Calculated properties

At the r²SCAN level, an In atom (bonded to 6 O; 3.62 Å from the defect) at an O vacancy holding one H (charge +1; as H on metal; the missing O was bonded to 2 Ga and 1 Zn; nearest metals Ga at 1.8 Å, Zn at 2.0 Å, Ga at 2.8 Å, Zn at 3.2 Å and In at 3.3 Å) in amorphous InGaZnO4 (remark: such values missed their lab check, which had only other elements; a learned potential made the glass) shows a quadrupole coupling C_Q of ¹¹⁵In of -237 MHz and a field-gradient asymmetry η of 0.32.
According to LAK on r²SCAN geometries, an In atom (bonded to 5 O and 1 H; to 6 O without the defect; 2.08 Å from the defect) at an O vacancy holding one H (charge +1; as H on metal; the missing O was bonded to 3 In and 1 Zn; nearest metals Zn at 1.9 Å, In at 2.2 Å, In at 2.4 Å, In at 2.6 Å and In at 3.5 Å) in non-crystalline In–Ga–Zn oxide with [In]:[Ga]:[Zn] = 2:1:1 (remark: such values missed their lab check, which had only other elements; a learned potential made the glass) has a quadrupole coupling C_Q of ¹¹⁵In of -230 MHz.